Calculations on AlIn2F6 [C2/m, #12] with HSE06 yield a density of states within about 0.4 eV of the Fermi level of 0.047 states/eV per atom.